* Al₂Zn₂Mg (I4/mmm, no. 139), (1 0 0) surface, 9.7 Å thick film: PBEsol (remark: doubtful) DOS within ~0.2 eV of E_F 0.414 states/eV per atom
* La2LuScO6 (P-6m2), (11-20) surface, 5.6 Å film: HISS conduction band minimum below the vacuum level 1.21 eV
* GaSc₃ (P6₃/mmc, no. 194): r2SCAN E_form -0.37 eV/atom
* AgAuSc (P4/nmm, no. 129), (1 0 0) surface, 8.8 Å thick film: r2SCAN surface energy 1.64 J/m²
* Al₂IrHf (Cmcm, no. 63), (0 1 0) surface, 9.6 Å thick film: rev-vdW-DF2 work function φ 3.74 eV
* HfTi2VO8 (Cm), N substituting for O (site 2 of 8), 1 in 32: r2SCAN+D3(BJ)-ATM net magnetic moment of the simulation cell (spin only) 3 μB, largest local spin magnetic moment μ_spin 0.778 μB
* Hg₆SeTe₅ (Pm, no. 6): HSE06 calculated ε(lowest unoccupied) − ε(highest occupied) 0.038 eV
* AlFe₃Y₂ (R3̄m, no. 166), neutral vacancy on the Y sublattice (VY), simulation box of 24 atoms: PBEsol DOS within ~0.4 eV of E_F 0.960 states/eV per atom, spin polarization near the Fermi level -30.21 %, largest local spin magnetic moment μ_spin 1.830 μB
* SnCdRb₂Cl₆ (R3̄, no. 148): rVV10 CBM effective mass 0.42 m₀
* MoV₂TiO₁₀ (P4, no. 75), neutral vacancy on the vanadium sublattice (v_V), simulation box of 28 atoms: LDA calculated ε(lowest unoccupied) − ε(highest occupied) 0.501 eV
* In₃Cu₂RhMg₃, film, in (101̄0) orientation,, around 13 Å in thickness, indices relative to the ordered structure's axes: HSE06 DOS within ~0.2 eV of E_F 0.386 states/eV per atom
* Sn₄AuPd₂ (R3̄m, no. 166): HISS DOS within ~0.4 eV of E_F 0.294 states/eV per atom
* ZnHgO₂ (R3̄m, no. 166): HSE06 CBM effective mass 0.36 m₀
* Al₂InPd₈ (C2/m, no. 12), (1 0 0) surface, 19.3 Å thick film: r2SCAN avg. NN distance r_NN 2.544 Å, z_max − z_min of the slab's atomic positions 17.89 Å, shortest interatomic distance 2.414 Å
* SnSr₂Ba₂S₅ (Cm, no. 8): SCAN (remark: doubtful) R at 589 nm 21.84 %, extinction coefficient κ (λ = 589 nm) 1.192
* thortveitite-type In₂Si₂O₇, W on the Si site (WSi), 16.7% W substitution: r2SCAN+rVV10 net magnetic moment of the simulation cell (spin only) 1.926 μB, largest local spin magnetic moment μ_spin 0.793 μB
* K2SCl6 (C2/m): r2SCAN volume 25.5 A^3/atom
* Al₄Pt₃Rh (R3, no. 146), Zn on the Pt site (ZnPt), 1-in-12 replacement: optB88-vdW (remark: doubtful: it includes the strain energy of another functional's geometry) energy of substitution 1.19 eV
* ThNAt (P4/nmm, no. 129), nanosheet, 1L: optB86b-vdW conduction band minimum below the vacuum level 3.11 eV
* Mo₂WTaC₄ (P3m1, no. 156), P on the C site (PC) (next to 3 Ta and 3 W), 1-in-16 replacement: HSE06 energy of substitution 0.45 eV
* Fe₃N₂ (Pnma, no. 62), (1 0 0) surface, 11.4 Å thick film: PBEsol (remark: doubtful) magnetization M 0.75 μB per atom
* La₃GeN, film, in (100) orientation,, ≈10-Å-thick layer with the outermost La substituted by Lu, indices in the ordered crystal's lattice basis: r2SCAN work function φ 2.41 eV
* Zn₃Au₂Ni, film, in (101) orientation,, ≈9-Å-thick layer with the outermost Au substituted by Pt, indices in the ordered crystal's lattice basis: HSE06 (remark: doubtful) DOS within ~0.2 eV of E_F 0.263 states/eV per atom
* Hf5ZrAlAs2 (Amm2): HISS calculated band-gap energy 0.00 eV
* Pd₃Ca₂ (Cmce, no. 64), (1 1 0) surface, 7.0 Å thick film: PBEsol work function φ 3.68 eV
* CaAuP (P63/mmc), (11-20) surface, 8.5 Å film: AM05 (remark: doubtful: it includes the strain energy of another functional's geometry) surface energy 1.01 J/m²
* AlZnIr₂, film, in (110) orientation,, around 13 angstroms thick, outermost iridium swapped out for cobalt: HISS magnetization M 0.26 μB per atom
* Au₄KRbCs₆P₄ (Cm, no. 8): HSE06 avg. distance from K to its 15 NNs 3.924 Å, avg. distance from Rb to its 15 NNs 3.959 Å
* NiK₂Br₅ (I4mm, no. 107), neutral K self-interstitial (Kᵢ), simulation box of 32 atoms: r2SCAN0 calculated width of the largest electronic gap close to E_F 1.637 eV, calculated ε(lowest unoccupied) − ε(highest occupied) 0.430 eV, net magnetic moment of the simulation cell (spin only) 5 μB, largest local spin magnetic moment μ_spin 1.621 μB
* Al₂NiRu₂Ti (P4mm, no. 99), Ga on the Al site (GaAl) (next to 5 Al, 4 Ni, 4 Ru and 1 Ti), 1-in-8 replacement: r2SCAN DOS within ~0.4 eV of E_F 0.381 states/eV per atom
* TlHgKTe (F4̄3m, no. 216), (1 1 0) surface, 8.5 Å thick film: PBEsol (remark: doubtful: the cells may differ in a second way, such as a distortion that only some of them made, so their differences needn't come from the stated change) E_vac − E_VBM 3.95 eV
* AlInAu₃ (P2₁/m, no. 11): LDA DOS within ~0.2 eV of E_F 0.275 states/eV per atom